| Formula | Case | Method | Remark | NQCC C_Q for ¹⁷O [MHz] | EFG tensor asymmetry |
|---|---|---|---|---|---|
| amorphous oxide of In and Zn in the atomic ratio 1:5 | O atom (bonded to 1 In and 3 Zn at 1.97 to 2.14 Å), pristine structure from quench run 4 | r2SCAN | such values missed their lab check; a learned potential made the glass | 3.87 | 0.35 |